First-principles data

| formula | space group | functional | result |
|---|---|---|---|
| V12Sn3As | Pmmm | r²SCAN | V–V nearest-neighbor distance 2.31 Å; V–As nearest-neighbor distance 2.62 Å; V–Sn nearest-neighbor distance 2.74 Å |
| Pt2Ca3Si4 | C2/m, no. 12 | r²SCAN | Pt–Si nearest-neighbor distance 2.37 Å; Ca–Si nearest-neighbor distance 3.07 Å |
| TaNi2S3 | P21/m | r²SCAN+rVV10 | Ni–S nearest-neighbor distance 2.21 Å; Ta–S nearest-neighbor distance 2.35 Å |
| GaScSi | C2/m, no. 12 | r²SCAN | Si–Si nearest-neighbor distance 2.43 Å; Ga–Si nearest-neighbor distance 2.53 Å; Sc–Si nearest-neighbor distance 2.78 Å |
| bismuth iron oxide (BiFeO3) | C2/c, no. 15 | r²SCAN+U | Fe–O nearest-neighbor distance 1.98 Å; Bi–O nearest-neighbor distance 2.21 Å |
| Ac2HgF8 | C2/m | r²SCAN | Hg–F nearest-neighbor distance 2.17 Å; Ac–F nearest-neighbor distance 2.47 Å |
| In2SbTe | P4/mmm, no. 123 | r²SCAN+rVV10 | In–Sb nearest-neighbor distance 3.05 Å; In–Te nearest-neighbor distance 3.05 Å |
| TmTbGeI2 | P3m1, no. 156 | r²SCAN+rVV10 | Tm–Ge nearest-neighbor distance 2.84 Å; Tb–Ge nearest-neighbor distance 2.88 Å; Tm–I nearest-neighbor distance 3.11 Å; Tb–I nearest-neighbor distance 3.15 Å |
| CsKRuF6 | Cm | r²SCAN | Ru–F nearest-neighbor distance 1.89 Å; K–F nearest-neighbor distance 2.87 Å; Cs–F nearest-neighbor distance 3.01 Å |
| VNpSr2O6 | P2_1/c, no. 14 | r²SCAN+U | V–O nearest-neighbor distance 1.99 Å; Np–O nearest-neighbor distance 2.09 Å; Sr–O nearest-neighbor distance 2.54 Å |
| GdK3Cl6 | R-3, no. 148 | r²SCAN+rVV10 | Gd–Cl nearest-neighbor distance 2.67 Å; K–Cl nearest-neighbor distance 3.05 Å |
| Ba2BiMnS5 | Cmc21 | r²SCAN+rVV10 | Mn–S nearest-neighbor distance 2.21 Å; Bi–S nearest-neighbor distance 2.57 Å; Ba–S nearest-neighbor distance 3.14 Å |
| CsH2F3 | P2_12_12_1, no. 19 | r²SCAN | H–F nearest-neighbor distance 1.00 Å; Cs–F nearest-neighbor distance 2.98 Å |
| C4H8F4MoN2O4Zn | P3121 | r²SCAN+rVV10 | H–O nearest-neighbor distance 0.97 Å; H–C nearest-neighbor distance 1.08 Å; N–C nearest-neighbor distance 1.34 Å; H–F nearest-neighbor distance 1.70 Å; Mo–O nearest-neighbor distance 1.71 Å; Zn–O nearest-neighbor distance 2.03 Å |
| RhNi3Ca2As4 | P-4m2, no. 115 | r²SCAN | Ni–As nearest-neighbor distance 2.33 Å; Rh–As nearest-neighbor distance 2.48 Å; Ca–As nearest-neighbor distance 3.12 Å |
| Ag2Ba3P4 | C2/m, no. 12 | r²SCAN+rVV10 | P–P nearest-neighbor distance 2.29 Å; Ag–P nearest-neighbor distance 2.51 Å; Ba–P nearest-neighbor distance 3.17 Å |
| C8H8Br2CdN2S2 | P-1 | r²SCAN+rVV10 | Cd–Br nearest-neighbor distance 2.73 Å |
| Fe2NiAu | P4mm | r²SCAN | Fe–Ni nearest-neighbor distance 2.43 Å; Fe–Fe nearest-neighbor distance 2.51 Å; Ni–Au nearest-neighbor distance 2.68 Å |
| calcium bromide chloride (CaBrCl) | P3m1, no. 156 | r²SCAN+rVV10 | Ca–Cl nearest-neighbor distance 2.75 Å; Ca–Br nearest-neighbor distance 2.89 Å |
| SrNiZn2 | R-3m | r²SCAN | Ni–Zn nearest-neighbor distance 2.46 Å; Sr–Zn nearest-neighbor distance 3.13 Å |
| NH4CuPO4·H2O | P2_1/c, no. 14 | r²SCAN+U+rVV10 | H–O nearest-neighbor distance 0.99 Å; N–H nearest-neighbor distance 1.03 Å; P–O nearest-neighbor distance 1.53 Å; Cu–O nearest-neighbor distance 1.93 Å |
| AuPdLaSr | Amm2, no. 38 | r²SCAN | Pd–Au nearest-neighbor distance 2.98 Å; La–Pd nearest-neighbor distance 3.14 Å; Sr–Pd nearest-neighbor distance 3.15 Å |
| Zn4AuAg | C2/m, no. 12 | r²SCAN | Zn–Zn nearest-neighbor distance 2.65 Å; Au–Zn nearest-neighbor distance 2.76 Å; Ag–Zn nearest-neighbor distance 2.77 Å |
| In9Sc2Sr3 | Immm, no. 71 | r²SCAN | In–In nearest-neighbor distance 2.92 Å; Sc–In nearest-neighbor distance 3.08 Å; Sr–In nearest-neighbor distance 3.47 Å |
| Sc2Zr4Sn3N3 | C2/c | r²SCAN | Sc–N nearest-neighbor distance 2.25 Å; Zr–N nearest-neighbor distance 2.26 Å; Sc–Sn nearest-neighbor distance 3.06 Å |
| CdTl2SiS4 | I-42m, no. 121 | r²SCAN+rVV10 | Si–S nearest-neighbor distance 2.15 Å; Cd–S nearest-neighbor distance 2.57 Å; Tl–S nearest-neighbor distance 3.20 Å |
| HfNiTe2 | Cmce, no. 64 | r²SCAN+rVV10 | Ni–Te nearest-neighbor distance 2.56 Å; Ni–Hf nearest-neighbor distance 2.64 Å |
| PdCuCsF5 | Imma, no. 74 | r²SCAN+U | Cu–F nearest-neighbor distance 1.94 Å; Pd–F nearest-neighbor distance 1.97 Å; Cs–F nearest-neighbor distance 2.91 Å |
| ZnCs2P2Se6 | P-1, no. 2 | r²SCAN+rVV10 | P–Se nearest-neighbor distance 2.14 Å; Zn–Se nearest-neighbor distance 2.46 Å; Cs–Se nearest-neighbor distance 3.59 Å |
| TaTiS4 | C2/m, no. 12 | r²SCAN+rVV10 | Ti–S nearest-neighbor distance 2.43 Å; Ta–S nearest-neighbor distance 2.44 Å |
| La8Ge5P | I-4, no. 82 | r²SCAN | La–P nearest-neighbor distance 3.02 Å; La–Ge nearest-neighbor distance 3.06 Å |
| Ca7H12Br2 | P-6, no. 174 | r²SCAN | Ca–H nearest-neighbor distance 2.22 Å; Ca–Br nearest-neighbor distance 3.00 Å |